First-principles data

Task: estimate the RPBE ΔSCF on r2SCAN+rVV10 geometries result for a surface Ti atom (bonded to 5 N, and to O of the adsorbate; 0.1 Å below the adsorbate-free surface's top heavy atom; one of 3 alike) beside intact adsorbed tricarbonyl(1,3-cyclohexadiene)ruthenium on clean TiN(100) surface (surface coverage 0.86 nm⁻²) (remark: its lab check passed, but had no case like this).
Answer: Ti 2p3/2 CLS relative to the substrate component 0.14 eV

Task: estimate the r2SCAN ΔSCF on r2SCAN+rVV10 geometries result for a surface Ti atom (bonded to 8 Si, and to F of the adsorbate; level with the adsorbate-free surface's top heavy atom) beside intact adsorbed hexafluoroacetylacetone (enol) on bare, unpassivated (001) surface of the C54 polymorph of TiSi₂ (surface coverage 0.64 nm⁻²) (remark: its lab check passed, but had no case like this; the thin slab distorts; the surface is metastable, as it has a lower form).
Answer: Ti 2p3/2 CLS relative to the substrate component 0.53 eV, initial-state Ti 2p3/2 chemical shift referenced to the substrate signal 0.90 eV and Ti 2p3/2 XPS shift due to final-state effects, measured from the substrate's own peak -0.37 eV

Task: estimate the HSE06 ΔSCF on r2SCAN+rVV10 geometries result for a surface Ti atom (bonded to F and 4 O; 1.4 Å below the surface's top heavy atom; one of 6 alike) of fluorinated anatase TiO2(001), with 4.7 terminal F per nm² (remark: its lab check passed, but had no case like this; the real surface's full reconstruction is left out; less sure for a transition metal in a compound).
Answer: Ti 2p3/2 CLS relative to the substrate component -0.10 eV